Compound	Symmetry	System	Method	Remark	Valence-band conductivity effective mass based on HSE06 bands [m_e]
In7AlP8	F-43m, No. 216	-	a thermal average over PBEsol's bands (fitted to HSE06's, with spin-orbit coupling)	-	0.631
W4Te2Se3S3	R3m, No. 160	carriers: holes	a thermal average over PBEsol's bands (fitted to HSE06's, with spin-orbit coupling)	-	0.861
sulvanite-type Cu3TaSe4	-	carriers: holes	a thermal average over PBEsol's bands (fitted to HSE06's, with spin-orbit coupling)	-	0.792
zinc-blende CdSe	-	carriers: holes	a thermal average over PBEsol's bands (fitted to HSE06's, with spin-orbit coupling)	-	0.766
Y2TeS2	Immm	carriers: holes	a thermal average over PBEsol's bands (fitted to HSE06's, with spin-orbit coupling)	not converged	0.535
ZnBe3Se4	P6_3mc, No. 186	carriers: holes	a thermal average over PBEsol's bands (fitted to HSE06's, with spin-orbit coupling)	-	0.626
r-BN	R3m, No. 160	carriers: holes	a thermal average over PBEsol's bands (fitted to HSE06's)	-	0.893
half-Heusler LiInSi	-	carriers: holes	a thermal average over PBEsol's bands (fitted to HSE06's, with spin-orbit coupling)	-	0.207